Computed values

LiGaThCl6 in P-31c was studied in r2SCAN+rVV10, where its Li–Cl nearest-neighbor distance equals 2.58 Å, its Th–Cl nearest-neighbor distance equals 2.69 Å and its Ga–Cl nearest-neighbor distance equals 2.97 Å.
Within r2SCAN meta-GGA, PbCdO3 in Pnma is found to have a Pb–O nearest-neighbor distance of 2.15 Å and a Cd–O nearest-neighbor distance of 2.24 Å.
tetragonal ordered K0.6Na0.4I0.6Br0.4 in I4/mmm was studied in r2SCAN+rVV10, where its Na–Br nearest-neighbor distance equals 2.78 Å, its K–Br nearest-neighbor distance equals 3.18 Å and its K–I nearest-neighbor distance equals 3.40 Å.
Within r2SCAN+U+rVV10, monoclinic sodium vanadium chloride (Na2VCl5) in C2/m is found to have a V–Cl nearest-neighbor distance of 2.34 Å and a Na–Cl nearest-neighbor distance of 2.66 Å.
Within r2SCAN meta-GGA, cubic Y-Co compound Y3Co8 in Im-3m is found to have a nearest-neighbour Co–Co distance of 2.43 Å and an Y–Co nearest-neighbor distance of 2.80 Å.
Within r2SCAN meta-GGA, Ca2CuGa2 in C2/m is found to have a Cu–Ga nearest-neighbor distance of 2.52 Å, a Ca–Ga nearest-neighbor distance of 3.06 Å and a Ca–Cu nearest-neighbor distance of 3.08 Å.
monoclinic potassium thallium plutonium selenide (K3TlPu2Se6) in C2/m was studied in r2SCAN+rVV10, where its Pu–Se nearest-neighbor distance equals 2.84 Å, its K–Se nearest-neighbor distance equals 3.14 Å and its Tl–Se nearest-neighbor distance equals 3.16 Å.
Rh2CuIn in Fm-3m was studied in r2SCAN meta-GGA, where its Rh–Cu nearest-neighbor distance equals 2.67 Å and its Rh–In nearest-neighbor distance equals 2.67 Å.
Within r2SCAN meta-GGA, SrNi2Ge2 in P4/nmm is found to have a Ni–Ge nearest-neighbor distance of 2.40 Å and a Sr–Ni nearest-neighbor distance of 3.21 Å.
tetragonal lithium thallium chloride (LiTlCl4) in P-42c was studied in r2SCAN+rVV10, where its Li–Cl nearest-neighbor distance equals 2.34 Å and its Tl–Cl nearest-neighbor distance equals 2.46 Å.
monoclinic Zr-Co-In-Sn compound Zr4Co2In3Sn2 in P2/m was studied in r2SCAN meta-GGA, where its nearest-neighbour Co–Co distance equals 2.61 Å, its Zr–Co nearest-neighbor distance equals 2.66 Å, its Co–Sn nearest-neighbor distance equals 2.68 Å, its Co–In nearest-neighbor distance equals 2.87 Å and its In–Sn nearest-neighbor distance equals 2.97 Å.
tetragonal Fe-Pt-Al compound Fe4Pt5Al in P4/mmm was studied in r2SCAN meta-GGA, where its Pt–Al nearest-neighbor distance equals 2.61 Å and its Fe–Pt nearest-neighbor distance equals 2.68 Å.
orthorhombic W-Co-Ir compound W2CoIr5 in Amm2 was studied in r2SCAN meta-GGA, where its W–Ir nearest-neighbor distance equals 2.65 Å, its W–Co nearest-neighbor distance equals 2.67 Å and its nearest-neighbour Ir–Ir distance equals 2.68 Å.
Within r2SCAN meta-GGA, monoclinic Fe-Rh-Ir compound Fe3Rh2Ir4 in C2/m is found to have a nearest-neighbour Fe–Fe distance of 2.61 Å, a Fe–Ir nearest-neighbor distance of 2.62 Å, a nearest-neighbour Ir–Ir distance of 2.63 Å and a Fe–Rh nearest-neighbor distance of 2.64 Å.
Within r2SCAN+U+rVV10, monoclinic potassium titanium bromide (KTi2Br7) in P2_1/m is found to have a Ti–Br nearest-neighbor distance of 2.43 Å and a K–Br nearest-neighbor distance of 3.52 Å.
Within r2SCAN meta-GGA, rhombohedral V-Cr compound V4Cr3 in R-3m is found to have a V–Cr nearest-neighbor distance of 2.50 Å.